First-principles data

Formula & Space group & Method & Theoretical band gap [eV] \\
\hline
Rb$_{12}$BaY$_{13}$SbS$_{25}$ & No. 146 & DFT (r2SCAN) & 1.50 \\
gadolinium hafnium tantalum oxide GdHf$_{6}$TaO$_{16}$ & No. 1 & HSEsol & 5.20 \\
MgCr$_{2}$Pd$_{5}$Pt$_{4}$ intermetallic & No. 123 & hybrid DFT (HSE06) & 0.00 \\
Y2MgBe2Si2O10 & P21 & hybrid DFT (HSE06) & 6.12 \\
ordered CaHg$_{2.5}$Cd$_{2.5}$O$_{6}$HCl & No. 160 & HSE06+D3 & 1.18 \\
InTaO3 & Fd-3m & hybrid DFT (HSE06) & 0.00 \\
InSiSe$_{3}$ & No. 148 & hybrid DFT (HSE06) & 1.67 \\
Ta$_{6}$NiPd intermetallic & No. 200 & DFT (r2SCAN) & 0.00 \\